Calculated properties

* few-layer WS2 (5 layers, AbA CaC AcA CaC AbA stacking order), stacking notation starts at the bottom, capitals mark anions: optB86b-vdW (remark: not checked against measurements) lattice parameter fixed to that of the isolated monolayer 3.168 Å, interlayer adhesion energy per interface 25.25 meV/Å^2, change in electrostatic potential from the bottom vacuum to the top vacuum 0.0 mV, out-of-plane polarization P_2D (positive upward) 0.000 pC/m
* vdW stack of 5 WSe2 monolayers ordered AbA/BcB/AbA/BcB/AbA from the bottom up, stacking notation starts at the bottom, capitals mark anions: rev-vdW-DF2 (remark: not checked against measurements) lattice parameter fixed to that of the isolated monolayer 3.299 Å, interlayer adhesion energy per interface 22.48 meV/Å^2, change in electrostatic potential from the bottom vacuum to the top vacuum 0.0 mV, out-of-plane polarization P_2D (positive upward) 0.000 pC/m
* 4-layer stack of BN in Ab Bc Cb Ba stacking, stacking notation starts at the bottom, capitals mark anions: LDA (remark: not checked against measurements) lattice parameter fixed to that of the isolated monolayer 2.489 Å, change in electrostatic potential from the bottom vacuum to the top vacuum 301.6 mV, out-of-plane polarization P_2D (positive upward) 2.670 pC/m
* 5-layer-thick MoS2 nanosheet stacked as AbA BcB CaC AbA BcB, stacking notation starts at the bottom, capitals mark anions: LDA (remark: not checked against measurements) lattice parameter fixed to that of the isolated monolayer 3.120 Å, change in electrostatic potential from the bottom vacuum to the top vacuum -333.2 mV, out-of-plane polarization P_2D (positive upward) -2.950 pC/m
* 4-layer stack of H-MoTe2 in AbA BcB CaC AcA stacking, stacking notation starts at the bottom, capitals mark anions: r2SCAN+rVV10 lattice parameter fixed to that of the isolated monolayer 3.536 Å
* untwisted (0°) bilayer InSe under in-plane interlayer translation from AbbA BccB to AbbA CaaC, under 2 GPa of vertical compressive stress, atomic planes lettered upward, capitals mark anions: r2SCAN+rVV10 (remark: not checked against measurements) lattice parameter fixed to that of the isolated monolayer 4.005 Å, Δ(V_vac,top − V_vac,bottom) 10.6 mV, switchable 2D polarisation (half the magnitude of the change in vertical dipole per unit area) 0.047 pC/m, sliding energy barrier 41.56 meV per unit cell, E_barrier/A for interlayer sliding 2.992 meV/Å^2, maximum interlayer shear stress 646 MPa
* trilayer with MoSe2 as the bottom and middle layers, WSe2 as the top layer and AbA BaB AcA stacking order, bottom-up stacking notation, uppercase anions, strained into a commensurate 1×1 cell: optB86b-vdW (remark: not checked against measurements) unit cell length a 3.293 Å, interlayer adhesion energy per interface 25.07 meV/Å^2, change in electrostatic potential from the bottom vacuum to the top vacuum -10.8 mV, out-of-plane polarization P_2D (positive upward) -0.096 pC/m
* parallel-oriented MoSe2 bilayer during a lateral shift of its top layer from AbA BcB to AbA CaC stacking, under 2 GPa of vertical compressive stress, atomic planes lettered upward, capitals mark anions: r2SCAN+rVV10 (remark: not checked against measurements) lattice parameter fixed to that of the isolated monolayer 3.302 Å, Δ(V_vac,top − V_vac,bottom) 148.0 mV, switchable 2D polarisation (half the magnitude of the change in vertical dipole per unit area) 0.655 pC/m, sliding energy barrier 27.24 meV per unit cell, E_barrier/A for interlayer sliding 2.884 meV/Å^2, maximum interlayer shear stress 758 MPa